Calculated properties

We ran r²SCAN+rVV10 with HSE06 band edges on the Zr(10-11)/SrS2(001) interface, coincidence cell 3 (remark: this method failed a lab check: a barrier's change between two metals on one substrate) and found that its n-SBH is 0.993 eV and its p-SBH is 1.38 eV. When the MoC(10-11)/rhombohedral MoS2(0001) interface is calculated with r²SCAN+rVV10 with HSE06 band edges (remark: this method failed a lab check: a barrier's change between two metals on one substrate), the n-SBH is 0.505 eV and the p-SBH is 0.905 eV. We ran r²SCAN+rVV10 with HSE06 band edges on Ir(111)/Na2O(110) and found that its n-SBH is 1.18 eV. We ran r²SCAN+rVV10 with HSE06 band edges on CdCl2 on BiITe and found that its conduction band offset (top layer relative to the bottom layer) is 1.07 eV. When Mo0.25W0.75Te2 on WSe2 is calculated with r²SCAN+rVV10, the interlayer binding energy is 17.4 meV/Å², the separation between the two sheets is 3.72 Å and the interlayer dipole step is -0.0408 eV. When I4/mmm In(101) on Cmcm ZrSi(001), fit 4 is calculated with r²SCAN+rVV10, the work per unit area to separate the interface into two free surfaces is 1.71 J/m2, the minimum interfacial distance is 2.68 Å and the Φ(film) − Φ(substrate) is 0.392 eV. When Si0.9375Ge0.0625/Si0.71875Ge0.28125 on Si0.75Ge0.25(110) is calculated with HSE06 + spin-orbit coupling, the conduction band offset (second layer relative to the first layer) is 0.112 eV, the valence band offset (first layer relative to the second layer) is -0.153 eV, the theoretical energy gap of the first layer is 1.06 eV and the theoretical energy gap of the second layer is 1.01 eV. We ran HSE06 with r²SCAN's spin-orbit shift on a MoxW1−xSe2 (x = 0.25)/PtSe2 van der Waals heterostructure and found that its theoretical energy gap of the bottom layer is 1.74 eV and its theoretical energy gap of the top layer is 1.74 eV. When P4/nmm PrSF(001) on R-3m RbHoS2(11-20), fit 2 is calculated with r²SCAN+rVV10 with HSE06 band edges (remark: 4f levels left out), the valence band offset (film relative to the substrate) is -0.500 eV and the conduction band offset (film relative to the substrate) is -1.58 eV. We ran HSE06 + spin-orbit coupling on InxGa1−xP (x = 0.5)/In0.875Al0.0625Ga0.0625P grown on GaAs(001) and found that its conduction band offset (second layer relative to the first layer) is -0.243 eV, its valence band offset (first layer relative to the second layer) is -0.107 eV, its theoretical energy gap of the first layer is 1.94 eV and its theoretical energy gap of the second layer is 1.59 eV. We ran r²SCAN+rVV10 on Cu2O(111) covered by K3Sb(10-10), coincidence cell 2 and found that its work per unit area to separate the interface into two free surfaces is 1.01 J/m2, its minimum interfacial distance is 2.41 Å and its dipole potential step across the interface is -3.47 eV. When Fd-3m Si(111) on Pnma Ca2Si(100) is calculated with r²SCAN+rVV10, the minimum interfacial distance is 2.50 Å. When P42/mnm TiO2(100) on Pbcn AlTaO4(010) is calculated with r²SCAN+rVV10 with HSE06 band edges, the valence band offset (film relative to the substrate) is 0.0985 eV and the conduction band offset (film relative to the substrate) is -1.51 eV. We ran r²SCAN+rVV10 on Im-3m V(100) on R-3m AgScO2(01-12) (remark: this method failed a lab check: work of separation) and found that its work per unit area to separate the interface into two free surfaces is 2.56 J/m2. When tetragonal GeO2(100) covered by LuNbO4(010) is calculated with r²SCAN+rVV10, the work per unit area to separate the interface into two free surfaces is 0.228 J/m2, the minimum interfacial distance is 2.69 Å and the dipole potential step across the interface is 0.0554 eV. We ran r²SCAN+rVV10 on Bi2O2S(011) covered by K2MgH4(001) and found that its work per unit area to separate the interface into two free surfaces is 0.524 J/m2, its minimum interfacial distance is 2.11 Å and its dipole potential step across the interface is -1.18 eV. We ran r²SCAN+rVV10 on Ca2ZnN2(001) covered by Zr9S2(001) (remark: this method failed a lab check: work of separation) and found that its work per unit area to separate the interface into two free surfaces is 2.21 J/m2. We ran HSE06 on zinc-blende GaAs and found that its theoretical lowest direct bandgap is 1.45 eV and its bandgap calculated with spin–orbit coupling (SOC) is 1.33 eV. When it is measured, the band gap is 1.4 eV (cubic, 298 K) and the band gap is 1.42 eV (cubic, direct). We ran r2SCAN on a Tb contact on Ga2AsSb(001) and found that its areal energy density of the interface is -3.72 J/m2. We ran r²SCAN+rVV10 with HSE06 band edges on the Ta4AlC3(0001)/Sr3SiO5(110) interface (remark: this method failed a lab check: a barrier's change between two metals on one substrate) and found that its n-SBH is 3.06 eV and its p-SBH is 2.55 eV. When Im-3 IrP3(100) on Fm-3m NaBr(100) is calculated with r²SCAN+rVV10, the work per unit area to separate the interface into two free surfaces is 0.227 J/m2, the minimum interfacial distance is 2.99 Å and the dipole potential step across the interface is 0.295 eV. We ran r²SCAN+rVV10 with HSE06 band edges on trigonal GeO2(10-10) deposited on MgAl2C2(0001) and found that its valence band offset (film relative to the substrate) is -3.87 eV and its conduction band offset (film relative to the substrate) is -0.962 eV. We ran r²SCAN+rVV10 on Pmn21 WTe2(001) on P63mc AlN(0001)A and found that its minimum interfacial distance is 2.96 Å. When TaRuSb(110) deposited on SrO(100) is calculated with r²SCAN+rVV10 with HSE06 band edges, the valence band offset (film relative to the substrate) is 3.17 eV and the conduction band offset (film relative to the substrate) is -0.362 eV.